Simulation summary

According to rMS-RPBEl, ordered BaInAs0.25P0.75 (Pm, #6) (remark: doubtful: it includes the strain energy of another functional's geometry) has an alloy formation enthalpy from the Pnma parent compounds BaInP and BaInAs of 1.331 meV per atom.
At the HSE06 hybrid DFT level, ordered BaInAs0.5P0.5 (Pmn2_1, #31) (remark: doubtful: it includes the strain energy of another functional's geometry) shows an alloy formation enthalpy from the Pnma parent compounds BaInP and BaInAs of 1.947 meV per atom.